Crystal & Space group & Case & Theory & Remark & Magnetic moment [μ_B/atom] & measured \\
\hline
Cd$_5$NiO$_6$ & C2/m & - & r²SCAN+rVV10 & - & 0.17 & - \\
MnFePtAl & F$\bar{4}$3m & - & DFT (r2SCAN) & doubtful: the run may have ended in a false, metastable or unconverged electronic or spin state & 1.48 & - \\
ScTiCu$_2$ & Pmma & - & DFT (r2SCAN) & - & 0.11 & - \\
LaEr$_2$Al & P4/mmm & - & DFT-PBEsol & - & 1.25 & - \\
CoPt2Ni & P4/mmm & - & r²SCAN+SOC & - & 0.95 & - \\
FeCu$_2$Ga$_4$ & I4/mmm & lattice parameters set to FeCu$_2$Al$_4$ values & DFT-PBEsol & - & 0.04 & - \\
Cu3Au-type MnPt$_3$ & - & biaxially strained by +2% in the (111) plane & SCAN & - & 1.15 & unstrained MnPt3 (Cu3Au type, Pm-3m): saturation moment per atom 1.03 μB (77 K) \\
ScMnGe & P-62m & - & optB88-vdW & - & 0.82 & - \\
Sn$_2$MoSiO$_6$ & R3 & - & DFT (r2SCAN) & - & 0.20 & - \\
Y2TiInN & P4/mmm & on the lattice of Y2HfInN & HSE12s & - & 0.36 & - \\
L12 Ni$_3$Co & - & biaxially strained by +2.4% in the (001) plane, cell otherwise fixed & DFT-PBEsol & - & 0.92 & unstrained Co0.25Ni0.75 (alloy, Fm-3m): saturation moment per atom 0.89 μB \\
LiCrSe$_2$ & R3m & - & HSE12s & - & 0.75 & - \\
B20 manganese silicide & P2$_1$3 & - & HSEsol & - & 0.50 & saturation moment per atom 0.2 μB (below Curie temperature) \\
FeNi$_2$ZnN & P4/mmm & - & HSE12s & doubtful & 0.44 & - \\
MnCuZn6 & P4/mmm & -2% biaxial strain in the (001) plane & DFT-PBEsol & - & 0.36 & - \\
Mn$_4$Al$_3$Si & P4/mmm & biaxially strained by +1.5% in the (001) plane & PBEsol+SOC & - & 0.77 & - \\
CoNi$_3$In$_4$ & Im$\bar{3}$m & - & HSE12 & - & 0.22 & - \\
TiFeNiAl & F$\bar{4}$3m & biaxially strained by +4.5% in the (001) plane & HSEsol & doubtful & 0.25 & - \\
YMoO3 & Pnma & -1.2% uniaxial strain along [001] & DFT-PBEsol & not the ground state & 0.15 & - \\
Mn$_8$N & Fm$\bar{3}$m & - & HISS & - & 4.02 & - \\
LaCoNiAs$_2$ & F222 & - & TM & - & 0.23 & - \\
ZrWCoSi$_2$ & I$\bar{4}$m2 & - & DFT (r2SCAN) & - & 0.43 & - \\
Co$_3$AsTe$_4$ & I$\bar{4}$2m & - & HSE12s & - & 1.00 & - \\
Sr$_2$MnSeO$_6$ & I4/m & - & EV93 & not the ground state & 0.30 & - \\
Mg$_3$Mn$_3$Se$_4$Te$_2$ & P3m1 & biaxially strained by +3% in the (0001) plane, cell otherwise fixed & DFT-PBEsol & not the ground state & 1.25 & - \\
Ba2CrSbSO5 & I4mm & - & DFT-PBEsol & - & 0.30 & - \\
L12 VNi$_3$ & - & - & DFT (LDA) & - & 0.27 & - \\
Ba3FeNb2O9 & P-3m1 & - & DFT (LDA) & - & 0.27 & - \\
MnGa2S4 & I-4 & +3% biaxial strain in the (001) plane & rVV10+U & - & 0.71 & - \\
Ti$_2$Co & I4/mmm & - & hybrid DFT (HSE06) & - & 0.17 & - \\
K$_2$TiRuF$_6$ & Fm$\bar{3}$m & - & DFT (r2SCAN) & doubtful & 0.20 & - \\
Cs$_2$PuBr$_3$Cl$_3$ & P1 & - & PBEsol+U & - & 0.44 & - \\